{"compound": "pair of neutral Rb and Y atoms in vacuum", "system": "state: lowest found, energy reference: free atoms", "method": "scalar-relativistic Hartree-Fock", "remark": "not checked against measurements", "E_int at R = 0.3 Å [eV]": 9129.2, "E_int at R = 0.35 Å [eV]": 6103.3, "E_int at R = 0.4 Å [eV]": 4257.4, "E_int at R = 0.45 Å [eV]": 3108.1, "E_int at R = 0.5 Å [eV]": 2269.8, "E_int at R = 0.6 Å [eV]": 1224.0}
{"compound": "pair of neutral Cd and Ta atoms in vacuum", "system": "state: lowest found, energy reference: free atoms", "method": "scalar-relativistic CCSD(T)", "remark": "not checked against measurements", "E_int at R = 0.45 Å [eV]": 5413.6, "E_int at R = 0.9 Å [eV]": 415.3, "E_int at R = 1 Å [eV]": 257.4}
{"compound": "an isolated pair of neutral P and Au atoms", "system": "lowest electronic state found, relative to the separate atoms", "method": "scalar-relativistic CCSD(T)", "remark": "not checked against measurements", "E_int at R = 1.8 Å [eV]": 0.082, "E_int at R = 2 Å [eV]": -1.859}
{"compound": "pair of neutral Sb and Ba atoms in vacuum", "system": "state: lowest found, energy reference: free atoms", "method": "scalar-relativistic r2SCAN", "remark": "not checked against measurements", "E_int at R = 0.8 Å [eV]": 785.2, "E_int at R = 0.9 Å [eV]": 502.9, "E_int at R = 1 Å [eV]": 326.3, "E_int at R = 1.1 Å [eV]": 218.1, "E_int at R = 1.2 Å [eV]": 149.7, "E_int at R = 1.3 Å [eV]": 104.7}
{"compound": "pair of neutral Na and Ti atoms in vacuum", "system": "state: lowest found, energy reference: free atoms", "method": "scalar-relativistic Hartree-Fock", "remark": "not checked against measurements", "E_int at R = 2.6 Å [eV]": 0.834}
{"compound": "an isolated pair of neutral Ti and Cd atoms", "system": "lowest electronic state found, relative to the separate atoms", "method": "scalar-relativistic PBE0", "remark": "not checked against measurements", "E_int at R = 2.2 Å [eV]": 1.124, "E_int at R = 2.4 Å [eV]": 0.254, "E_int at R = 2.6 Å [eV]": -0.133}
{"compound": "pair of neutral Y and Xe atoms in vacuum", "system": "state: lowest found, energy reference: free atoms", "method": "scalar-relativistic PBE0", "remark": "not checked against measurements", "E_int at R = 2.4 Å [eV]": 2.349, "E_int at R = 2.6 Å [eV]": 1.190, "E_int at R = 2.8 Å [eV]": 0.620, "E_int at R = 3 Å [eV]": 0.338, "E_int at R = 3.25 Å [eV]": 0.169, "E_int at R = 3.5 Å [eV]": 0.086}
{"compound": "pair of neutral N and Ir atoms in vacuum", "system": "state: lowest found, energy reference: free atoms", "method": "scalar-relativistic CCSD(T)", "remark": "not checked against measurements; lacks spin-orbit coupling, which matters here", "E_int at R = 1.4 Å [eV]": -3.683, "E_int at R = 1.5 Å [eV]": -5.280}
{"compound": "pair of neutral P and Tc atoms in vacuum", "system": "state: lowest found, energy reference: free atoms", "method": "scalar-relativistic LDA", "remark": "not checked against measurements", "E_int at R = 1.1 Å [eV]": 59.74, "E_int at R = 1.2 Å [eV]": 35.81, "E_int at R = 1.3 Å [eV]": 20.94, "E_int at R = 1.4 Å [eV]": 10.84, "E_int at R = 1.5 Å [eV]": 4.299, "E_int at R = 1.6 Å [eV]": 0.111}
{"compound": "pair of neutral Sb and Re atoms in vacuum", "system": "state: lowest found, energy reference: free atoms", "method": "scalar-relativistic r2SCAN", "remark": "not checked against measurements", "E_int at R = 0.9 Å [eV]": 467.8, "E_int at R = 1 Å [eV]": 297.2}
{"compound": "pair of neutral Li and Sb atoms in vacuum", "system": "state: lowest found, energy reference: free atoms", "method": "scalar-relativistic LDA", "remark": "not checked against measurements", "E_int at R = 0.8 Å [eV]": 81.20, "E_int at R = 0.9 Å [eV]": 51.16, "E_int at R = 1 Å [eV]": 32.99, "E_int at R = 1.1 Å [eV]": 21.80, "E_int at R = 1.2 Å [eV]": 14.71, "E_int at R = 1.3 Å [eV]": 10.07}
{"compound": "pair of neutral Ir and Bi atoms in vacuum", "system": "state: lowest found, energy reference: free atoms", "method": "scalar-relativistic r2SCAN", "remark": "not checked against measurements", "E_int at R = 1 Å [eV]": 386.7, "E_int at R = 1.1 Å [eV]": 247.8}
{"compound": "pair of neutral H and Os atoms in vacuum", "system": "state: lowest found, energy reference: free atoms", "method": "scalar-relativistic ωB97M-V", "remark": "not checked against measurements", "E_int at R = 0.3 Å [eV]": 508.7, "E_int at R = 0.35 Å [eV]": 350.1, "E_int at R = 0.4 Å [eV]": 248.4}
{"compound": "pair of neutral Rb and Tc atoms in vacuum", "system": "state: lowest found, energy reference: free atoms", "method": "scalar-relativistic CCSD(T)", "remark": "not checked against measurements", "E_int at R = 0.45 Å [eV]": 3325.3, "E_int at R = 0.5 Å [eV]": 2369.8, "E_int at R = 0.6 Å [eV]": 1301.2, "E_int at R = 0.7 Å [eV]": 779.5, "E_int at R = 0.8 Å [eV]": 487.9, "E_int at R = 0.9 Å [eV]": 309.0}
{"compound": "pair of neutral Tc and Tl atoms in vacuum", "system": "state: lowest found, energy reference: free atoms", "method": "scalar-relativistic r2SCAN", "remark": "not checked against measurements", "E_int at R = 0.9 Å [eV]": 453.9, "E_int at R = 1 Å [eV]": 284.6}
{"compound": "an isolated pair of neutral Ca atoms", "system": "lowest electronic state found, relative to the separate atoms", "method": "scalar-relativistic r2SCAN", "remark": "not checked against measurements", "E_int at R = 0.5 Å [eV]": 882.8, "E_int at R = 0.6 Å [eV]": 534.8, "E_int at R = 0.7 Å [eV]": 335.6, "E_int at R = 0.8 Å [eV]": 207.7, "E_int at R = 0.9 Å [eV]": 132.2, "E_int at R = 1 Å [eV]": 90.63}
{"compound": "isolated neutral Ne–Ne atom pair", "system": "state: lowest found, energy reference: free atoms", "method": "scalar-relativistic LDA", "remark": "the same calculation in r2SCAN missed its lab check on noble gases' repulsion below 80 eV", "E_int at R = 0.8 Å [eV]": 64.40, "E_int at R = 0.9 Å [eV]": 48.49, "E_int at R = 1 Å [eV]": 34.39, "E_int at R = 1.1 Å [eV]": 22.52, "E_int at R = 1.2 Å [eV]": 14.24, "E_int at R = 1.3 Å [eV]": 8.877}
{"compound": "isolated neutral Co–Co atom pair", "system": "state: lowest found, energy reference: free atoms", "method": "scalar-relativistic PBE0", "remark": "not checked against measurements", "E_int at R = 1.2 Å [eV]": 22.32, "E_int at R = 1.3 Å [eV]": 13.07, "E_int at R = 1.4 Å [eV]": 7.851, "E_int at R = 1.5 Å [eV]": 4.271, "E_int at R = 1.6 Å [eV]": 2.210, "E_int at R = 1.8 Å [eV]": 0.168}
{"compound": "pair of neutral Be and Ca atoms in vacuum", "system": "state: lowest found, energy reference: free atoms", "method": "scalar-relativistic CCSD(T)", "remark": "not checked against measurements", "E_int at R = 0.3 Å [eV]": 855.9, "E_int at R = 0.35 Å [eV]": 595.9, "E_int at R = 0.4 Å [eV]": 428.8, "E_int at R = 0.45 Å [eV]": 318.9, "E_int at R = 0.5 Å [eV]": 245.0, "E_int at R = 0.6 Å [eV]": 155.4}
{"compound": "pair of neutral Be and S atoms in vacuum", "system": "state: lowest found, energy reference: free atoms", "method": "scalar-relativistic PBE0", "remark": "not checked against measurements", "E_int at R = 1.3 Å [eV]": 1.718, "E_int at R = 1.4 Å [eV]": -0.896, "E_int at R = 1.5 Å [eV]": -2.420}
{"compound": "pair of neutral C and Br atoms in vacuum", "system": "state: lowest found, energy reference: free atoms", "method": "scalar-relativistic MP2", "remark": "not checked against measurements", "E_int at R = 0.125 Å [eV]": 9936.5, "E_int at R = 0.15 Å [eV]": 7157.8, "E_int at R = 0.2 Å [eV]": 4099.0, "E_int at R = 0.25 Å [eV]": 2612.8, "E_int at R = 0.3 Å [eV]": 1791.8, "E_int at R = 0.35 Å [eV]": 1245.7}
{"compound": "an isolated pair of neutral F and Br atoms", "system": "lowest electronic state found, relative to the separate atoms", "method": "scalar-relativistic ωB97M-V", "remark": "not checked against measurements", "E_int at R = 1 Å [eV]": 40.91, "E_int at R = 1.1 Å [eV]": 21.95, "E_int at R = 1.2 Å [eV]": 10.90, "E_int at R = 1.3 Å [eV]": 4.480, "E_int at R = 1.4 Å [eV]": 0.802, "E_int at R = 1.5 Å [eV]": -1.224}
{"compound": "an isolated pair of neutral Al and I atoms", "system": "lowest electronic state found, relative to the separate atoms", "method": "scalar-relativistic CCSD(T)", "remark": "not checked against measurements", "E_int at R = 2.2 Å [eV]": -3.115}
{"compound": "pair of neutral B and Cs atoms in vacuum", "system": "state: lowest found, energy reference: free atoms", "method": "scalar-relativistic PBE0", "remark": "not checked against measurements", "E_int at R = 2 Å [eV]": 0.519, "E_int at R = 2.2 Å [eV]": -0.434, "E_int at R = 2.4 Å [eV]": -0.911}